Simulation summary

ordered Zn0.625Cd0.375S0.25Se0.5Te0.25 (Cm) was studied in DFT (LDA) (remark: doubtful: it includes the strain energy of another functional's geometry), where its mixing enthalpy with respect to Amm2 Cd4SSe2Te and Amm2 Zn4SSe2Te equals 17.86 meV per atom.